Within HSE06, orthorhombic Hg2TiO4 (Fddd, No. 70) is found to have a calculated bandgap of 3.3 eV.
zinc-doped GaAs with a dopant concentration of 10^19.3 cm⁻³, annealed at 350 °C after growth at 400 °C, an anion share of 0.45 and a hydrogen partial pressure of 10^−3 bar was studied in VASP (PBEsol) (remark: an upper limit), where its log₁₀ of the charge carried by compensating defects in e per cm³ equals 12.
Within VASP (PBEsol), CuInSe2 doped to 10^18 cm⁻³ with zinc and prepared at a growth temperature of 950 °C, a copper share of 0.8 and an anion share of 0.8 is found to have a common logarithm of the number of holes per cubic centimeter of 20.78, an acceptor ionization energy E_A of 0.0386 eV and a thermodynamic supersaturation of -0.863 eV.
Within PBE, CsBa2Au5Sn (P3m1) is found to have a ρ of 8.62 g cm⁻³, a formation energy ΔE_cp relative to the most competing phases of 46 meV/atom, a cohesive energy per atom of 3.13 eV/atom and a DOS at E_F of 0.47 per eV per atom.